| compound | symmetry | case | method | remark | isotropic ⁷³Ge hyperfine coupling a [MHz] | axial ⁷³Ge hyperfine coupling b (A∥ = a + 2b) [MHz] |
|---|---|---|---|---|---|---|
| germanium | - | zinc at an interstitial site, at the measured lattice, charge +1, spin 1/2, about Td symmetry, nucleus: Ge with 4 Ge at 2.45 to 2.51 Å and 1 Zn at 2.87 Å, 2.87 Å from the atom with the most spin, mean of 6 alike | r2SCAN on HSE06 geometries | probably depends on the cell's size; the isotropic part lacks core polarization | -12.2 | -0.11 |
| rutile germanium dioxide | #136 | molybdenum-on-germanium substitution, charge +1, spin 1/2, about D2h symmetry, nucleus: Ge with 6 O at 1.85 to 1.92 Å, 2.94 Å from the atom with the most spin, mean of 2 alike | r2SCAN on HSE06 geometries | the isotropic part lacks core polarization | -54.9 | -0.89 |
| zinc-blende Si₀.₅Ge₀.₅ | #216 | palladium-on-silicon substitution, an ordered alloy, charge +1, spin 1/2, about C3v symmetry, nucleus: Ge with 3 Si at 2.39 Å and 1 Pd at 2.43 Å, with the most spin | DD-PBE0 on HSE06 geometries | sensitive to the k-mesh; the isotropic part lacks core polarization | -40.3 | -12.5 |